DFT results

According to rev-vdW-DF2, SiCl2OCH3 adsorbed on Si-terminated HfSi(210) (axes b < c < a) has a longest Si-Cl bond length within the adsorbate of 2.33 Å.